Calculated properties

r²SCAN+D4 gives Se5S (space group C2, #5) a crystallographic density Dx of 4.35 g/cm³ and a ΔE vs. competing phases of 18 meV/atom.
r²SCAN+rVV10 predicts that V2Al2S5 (space group R3m, #160) has a formation energy from the elements of -1.3 eV atom⁻¹.
r2SCAN predicts that TcReB4 (space group Pmm2, #25) has a crystallographic density Dx of 9.97 g/cm³, a ΔE vs. competing phases of 65 meV/atom, a cohesive energy (E_coh) of 6.83 eV atom⁻¹ and a DOS(EF) of 0.29 per eV per atom.
HSE06 gives Cu2O3 (space group Fdd2) a theoretical Eg (direct) of 1.55 eV.
r2SCAN gives CeBaN2 (space group P63/mmc, #194) a formation energy from the elements of -1.3 eV atom⁻¹.
PBEsol predicts that Sc7ZrO4 (space group R3m) has a modulus of rigidity (G) of 48 GPa and an E of 127 GPa.
r2SCAN predicts that Ni2SbAs (space group P-6m2, #187) has a V/N of 16 Å³/atom.
r²SCAN+rVV10, from the Fermi surface predicts that K3SrHf2W2O12 (space group P-4m2) has a directionally averaged Drude plasma energy of 2.71 eV.
r2SCAN gives Al2AuLi (space group Fm-3m, #225) a magnetization M of 0.0 μ_B/atom.
r²SCAN+rVV10 gives Si3As4O12 (space group C2, #5) a V/N of 14 Å³/atom.
HSE06 predicts that rhombohedral CuLaO3 (temperature: 300) (remark: without scattering by spins) has a largest principal value of the lattice thermal conductivity tensor at 300 K (HSE06, phonon BTE) of 3.15 W m⁻¹ K⁻¹, a Tr(κL)/3 of the isotope-pure crystal at 300 K from the phonon Boltzmann equation with HSE06 of 2.72 W m⁻¹ K⁻¹, a κ_lat (a axis, 300 K, HSE06 BTE) of 2.48 W m⁻¹ K⁻¹, a κ_lat along the b axis at 300 K from the phonon Boltzmann equation in HSE06 of 2.48 W m⁻¹ K⁻¹ and a lattice thermal cond. κ_latt ∥ c (T = 300 K, HSE06, Boltzmann eq.) of 3.15 W m⁻¹ K⁻¹.
Boltzmann equation in r²SCAN+rVV10 predicts that SnGeTe2 (space group R3m, #160) (temperature: 300) has an average lattice thermal conductivity at 300 K from the Boltzmann transport equation with r2SCAN of 1.77 W m⁻¹ K⁻¹, a worst-direction phonon thermal conductivity kph at 300 K (Boltzmann transport, r2SCAN) of 1.39 W m⁻¹ K⁻¹, a max-to-min anisotropy ratio of the phonon thermal conductivity at 300 K from r²SCAN BTE calculations of 1.41, a mean relative phonon linewidth at 300 K (BTE, r2SCAN) of 2.80 % and an off-diagonal share of the lattice thermal conductivity at 300 K from r2SCAN Boltzmann transport of 7.00 %.
r2SCAN predicts that IrRh3Sc4(116) surface (space group I4/mmm, #139) has a workfunction of 3.7 eV.
r²SCAN+U gives CuGeF6 (space group P-1, #2) (remark: the magnetic order is undecided) a magnetization M of 0.0 μ_B/atom.
a learned potential, harmonic, on a structure that the potential relaxed and DFT didn't predicts that CdBeAuInTe4 (space group I-4) has a frequency of the softest zone-centre optic mode with a machine-learning interatomic potential (negative when imaginary) of 34 cm-1, a highest zone-centre mode wavenumber from an ML force field neglecting LO/TO splitting of 458 cm-1, a lowest vibrational wavenumber among modes that double the unit cell (machine-learned force field, negative when imaginary) of 25 cm-1, a highest phonon wavenumber calculated with a machine-learning force field of 469 cm-1, an average vibrational frequency calculated with a machine-learned force field of 147 cm-1 and a first phononic band gap edge ratio from a machine-learned interatomic potential (upper/lower, 1 when there is no gap) of 1.08.
HSE06 predicts that La4O4Se2S (space group Amm2, #38) has a theoretical Eg of 2.5 eV.